Simulation summary

When Sr2Mg2BiSb (space group I4mm) (1/1 SL) is calculated with SOGGA, the heat of formation is -0.69 eV/atom.

When Au3Sn (space group Imm2) is calculated with r2SCAN, the heat of formation is 0.01 eV/atom.

When Sb3TeS (space group P2/m) (1/1 SL) is calculated with r2SCAN, the heat of formation is -0.06 eV/atom.

When CdSiO3 (phase not stated) is measured, the formation enthalpy is -284.5 kcal/mol (298 K). When CdSiO3 (space group Pm-3m) is calculated with PBEsol, the heat of formation is -1.89 eV/atom.

When Ni2Ga2Al (space group P-3m1) is calculated with r2SCAN, the heat of formation is -0.51 eV/atom.

When ordered InSe0.5S0.5 (space group Pmn2_1) (2/2 SL) is calculated with PBEsol (remark: doubtful: it relaxed to a cell whose proportions differ from the given one's by over 8%), the heat of formation is -0.50 eV/atom.

When Ir2Co3Ni3 (space group Pmm2) (1/1 SL) is calculated with HSE06 (remark: doubtful: it includes the strain energy of another functional's geometry), the heat of formation is -0.12 eV/atom.

When ordered Ba0.5Sr0.5Pb2 (space group P2/m) (1/1 SL) is calculated with MS2 (remark: doubtful: it includes the strain energy of another functional's geometry), the heat of formation is -0.47 eV/atom.